| Formula | Space group | System | Functional | Remark | Result |
|---|---|---|---|---|---|
| indium arsenide | - | (110)-cut slab, thickness of about 9 Å, with substitution of the outermost As by Sb | DFT-PBEsol | - | calculated band gap 0.61 eV |
| HZO(010) surface | Pmmn | slab thickness = 7.1 Å | DFT-r2SCAN | - | ionization potential 6.14 eV |
| indium antimonide | - | (110)-cut slab, thickness of about 9 Å, with substitution of the outermost Sb by N | DFT-PBEsol | - | work function 4.59 eV |
| W2MoSi6 | C222 | (001) surface, 6.6 Å film | DFT-PBE | - | work function 4.27 eV |
| Mn<sub>3</sub>Co<sub>3</sub>Ge<sub>2</sub> | Amm2 | Zn<sub>Ge</sub> (site 2 of 2), dopant: Zn, 12.5% | DFT-PBE | - | density of states within about 0.4 eV of the Fermi level 1.151 states/eV per atom; spin polarisation near the Fermi level -16.65 %; net spin moment of the cell 35.43 μB; largest spin moment on one atom 2.006 μB |
| Sn<sub>2</sub>CGe(11-20) surface | P3m1 | slab thickness = 5.9 Å | DFT-PBE | doubtful | density of states within about 0.2 eV of the Fermi level 0.281 states/eV per atom |
| ZrTiGe<sub>2</sub>Si<sub>2</sub> | P2 | Hf<sub>Ti</sub> (10-fold site), dopant: Hf, 16.7% | DFT-PBE | - | lattice constant a 5.082 Å; lattice constant b 8.713 Å; lattice constant c 5.148 Å; mean distance from the doped site to its 10 nearest neighbours 2.852 Å; change in volume per atom 0.959 % |
| TiTaSi<sub>4</sub>(110) surface | F222 | slab thickness = 4.1 Å | DFT-r2SCAN | - | mean distance to the nearest neighbour 2.444 Å; distance between the film's outermost nuclei 3.043 Å; shortest distance between two atoms 2.402 Å |
| MgCd<sub>4</sub>S<sub>4</sub>Te | I-4m2 | - | PET-OMat-S+D3(BJ) (machine-learned potential) | - | elastic constant C44 18.99 GPa; Poisson's ratio (Hill average) 0.379; longitudinal speed of sound in a polycrystal 3.980 km/s; transverse speed of sound in a polycrystal 1.758 km/s; elastic Debye temperature 198.7 K |
| MgZrInC | P-6m2 | - | DFT-r2SCAN | - | lattice constant a 3.378 Å; lattice constant c 14.89 Å |
| BST50 | R3m | - | revPBE | doubtful: it includes the strain energy of another functional's geometry | energy of mixing from BaTiO3 and SrTiO3 in the R3m structure 9.785 meV/atom |
| ScNi<sub>2</sub>Si<sub>2</sub> | I4/mmm | Ni<sub>Si</sub>[0], 25-atom supercell | DFT-r2SCAN | doubtful: the average over energy may be far from the value at the Fermi level itself, and can even change the other way | density of states within about 0.4 eV of the Fermi level 0.644 states/eV per atom |
| MgZnGe<sub>2</sub>O<sub>6</sub> | R3 | Al<sub>Ge</sub> (site 1 of 2), 1 in every 8 substituted | DFT (LDA) | - | lattice constant a 4.922 Å; lattice constant c 13.59 Å; mean distance from the doped site to its 6 nearest neighbours 1.902 Å; change in volume per atom -0.594 % |
| CdGeI<sub>4</sub> | Pm | 2D form, layer number N = 1 | DFT (LDA) | - | cleavage energy 0.20 J/m2 |
| Ca2PbF6 | P-3m1 | (10-10) surface, 10.4 Å film | RPBE | - | electron affinity 1.64 eV |
| zirconium monogermanide(10-10) surface | P6<sub>3</sub>/mmc | slab thickness = 9.9 Å | DFT-PBEsol | - | work function 4.18 eV |
| germanium | - | V<sub>Ge</sub>[0], 32-atom supercell | DFT-PBEsol | - | mean outward shift of the defect site's first shell of neighbours -0.403 Å; largest shift of a host atom 0.403 Å |
| Hf<sub>2</sub>WTiO<sub>8</sub> | Cmmm | V<sub>Hf</sub>[0], 24-atom supercell, elemental reference states | DFT-PBEsol | doubtful: it includes the strain energy of another functional's geometry | formation energy 4.78 eV |
| CdNiTiTe<sub>4</sub> | - | V<sub>Cd</sub>[0] in a sheet, 28-atom supercell | DFT (LDA) | - | density of states within about 0.4 eV of the Fermi level 0.907 states/eV per atom; largest spin moment on one atom 0.012 μB |
| AlAs | - | (110) film, about 14 Å thick | DFT-PBE | - | calculated band gap 0.82 eV |
| TaS2 | - | Sb substituting for Ta in a sheet, 1 in 12 | PET-OMat-S (machine-learned potential) | - | substitution energy 2.97 eV |
| YInAlGaO<sub>6</sub> | R3 | - | MACE-MPA-0 (machine-learned potential) | - | elastic constant C44 71.06 GPa; highest zone-centre vibration of the computed cell 653.5 cm⁻¹; energy of mixing from In2AlGaO6 and Y2AlGaO6 in the R3 structure 18.52 meV/atom; Poisson's ratio (Hill average) 0.274; longitudinal speed of sound in a polycrystal 6.413 km/s; transverse speed of sound in a polycrystal 3.577 km/s |
| PdNiGe | Pmn2<sub>1</sub> | - | DFT-PBEsol | - | formation energy -0.39 eV/atom |
| Al<sub>4</sub>N<sub>3</sub>P | P3m1 | - | DFT-r2SCAN | - | formation energy -1.14 eV/atom |